{"compound": "gas-phase dissociative ionization e⁻ + GaMe2(OtBu) → GaMe(OtBu) + CH3⁺ + 2 e⁻", "method": "r²SCAN-D4//ωB97X-D3(BJ)", "remark": "not checked against measurements", "thermochemical reaction threshold ΔE(0 K) [eV]": 13.02}
{"compound": "Mn at the Σ5 (310)[001] symmetric tilt grain boundary in fcc Cu", "system": "on Cu sites, solute coverage 2.47 atoms/nm²", "method": "PBEsol + Landauer transport", "remark": "the same calculation in r2SCAN missed its lab check on pure metals' clean boundaries; the functionals differ widely on the added resistance; what a magnetic solute adds depends strongly on the functional; may not be converged", "added area-specific resistance vs. the undoped boundary [fΩ m²]": 0.062, "resistance-area product [fΩ m²]": 0.213, "1 − T̄ (T̄ = mean electron transmission probability) [%]": 19.7, "Landauer conductance divided by cross-sectional area [×10¹⁵ S/m²]": 0.9209}
{"compound": "amorphous oxide with a metal composition of In:Ga:Zn = 4:1:1", "system": "O atom (bonded to 2 In and 1 Ga; 2.63 Å from the defect) at an O vacancy holding one H (charge +1; as H on metal; the missing O was bonded to 4 In; nearest metals In at 2.0 Å, In at 2.3 Å, In at 2.6 Å, In at 2.6 Å and In at 3.5 Å)", "method": "LAK on r²SCAN geometries", "remark": "such values missed their lab check; a learned potential made the glass", "C_Q (e²qQ/h) of ¹⁷O [MHz]": 3.51}
{"compound": "a-SiO2 slab with 4.1 surface OH per nm²", "system": "reaction [C7H17NO2Si]H* + Hf(NMe2)4 → [C7H17NO2Si]Hf(NMe2)3* + HNMe2 (Hf(NMe2)4 = tetrakis(dimethylamido)hafnium) at a full inhibitor layer of (3-aminopropyl)triethoxysilane (bound by APTES + H* → SiC7H18NO2* + C2H6O; 1.4 per nm²), 1.45 nm² supercell", "method": "r²SCAN+rVV10", "remark": "one patch of a glass that a learned potential made; the slab has a lower form", "transition-state Bader charge of the reacting H atom [e]": 0.48, "transition-state Bader charge of the reacting Hf atom [e]": 2.46}
{"compound": "wz-AlN:Zn,Hf with 4.17% Zn and 4.17% Hf as percentages of all cation sites", "system": "zero stress, single Al44Zn2Hf2N48 SQS, monodomain state", "method": "r²SCAN+rVV10", "remark": "this method missed its lab check", "piezo coefficient d33 [pm/V]": 6.3, "piezo coefficient d31 [pm/V]": -2.5, "piezo coefficient d15 [pm/V]": -2.8, "effective piezoelectric coefficient d33,f of a clamped film along c [pm/V]": 4.63}
{"compound": "rutile (titanium dioxide)", "system": "Pt on the Ti site, optimal growth conditions for doping, Pt at 0 eV and Ti at -7.76 eV on a chemical-potential scale where the pure elements are 0", "method": "r²SCAN with HSE06 band edges", "remark": "not checked against measurements", "formation energy in the +2 charge state with the Fermi level at the valence band maximum [eV]": -1.02, "formation energy in the +1 charge state with the Fermi level at the valence band maximum [eV]": -0.39, "formation energy in the 0 charge state with the Fermi level at the valence band maximum [eV]": 0.40, "formation energy in the -1 charge state with the Fermi level at the valence band maximum [eV]": 3.11, "formation energy in the -2 charge state with the Fermi level at the valence band maximum [eV]": 5.98, "defect formation energy at mid-gap [eV]": 0.40}
{"compound": "H3PO4-promoted Si–O bond cleavage by water in the tin silicate cluster Si(OH)3-OSn(OH)3 in aqueous solution", "system": "1 M etchant, 3 more waters treated explicitly, associative channel", "method": "LC-ωPBE-D3(BJ)/SMD//B3LYP-D4", "remark": "this method missed its lab check; in ωB97M-V/SMD it lies below a neighboring minimum, so is no barrier from that side; includes the metal's uptake of water; the metal may hold too few waters; forms with a further bridge, which can be much lower, were left out", "ΔG(TS3, H transfer) vs. separated reactants at 25 °C [kJ mol⁻¹]": 6.4}
{"compound": "wz-GaN:Zn,Nb with 16.7% Zn and 8.33% Nb as percentages of all cation sites", "system": "unstressed, one Ga36Zn8Nb4N48 SQS, uniform polarity inversion across the flat-layer hexagonal state", "method": "r²SCAN+rVV10", "remark": "not checked against measurements", "ferroelectric switching barrier [meV per formula unit]": 367.1, "energy difference between the reversed and initial states at fixed dopant positions [meV per formula unit]": 1.8, "switched charge density along c divided by two (P_s) [μC cm⁻²]": 131.4}
{"compound": "gaseous Ru(EtCp)(CO)", "system": "name: carbonyl(ethylcyclopentadienyl)ruthenium", "method": "PBE0-D3(BJ)//ωB97X-D3(BJ)", "remark": "not checked against measurements", "first vertical ionization energy [eV]": 6.49, "adiabatic IE [eV]": 6.29, "vertical EA [eV]": 0.90, "AEA [eV]": 1.17, "negative-ion vertical detachment energy [eV]": 1.32}
{"compound": "aluminum substituted for molybdenum at the (114)[1-10] symmetrical tilt grain boundary in C11b-structured MoSi2", "system": "one impurity atom per 0.81 nm²", "method": "GGA-PBEsol", "remark": "not checked against measurements; the fracture surfaces are metastable", "Δ(2γ_int) per solute atom in the Rice-Wang model, solute at its most stable site on either fracture surface (negative = embrittling) [eV]": -2.18}
{"compound": "wurtzite AlN with Sc on 25% of the cation sites", "system": "(0001) film at -3% biaxial strain, one quasi-random Al36Sc12N48 cell, lowest unconstrained path found for polarization reversal in 48 formula units", "method": "LDA", "remark": "not checked against measurements", "ferroelectric switching barrier [meV per formula unit]": 88.0}
{"compound": "H-covered GaN(0001), with one Mg atom in the nearest like top site that isn't bonded to the site", "system": "reaction H* + H* → H2(g) (recombinative desorption) at two neighbouring top atoms (Ga-H and Ga-H), H adatoms at 0.75 per surface atom, 1.05 nm² cell", "method": "RPBE//r²SCAN+rVV10", "remark": "not checked against measurements; other bonds change too; the surface rearranged as it relaxed", "ΔE_rxn (separated products) [eV]": 0.08, "pre-desorption reaction energy (to adsorbed products) [eV]": 0.13, "energy needed to release the adsorbed product into the gas phase [eV]": -0.04}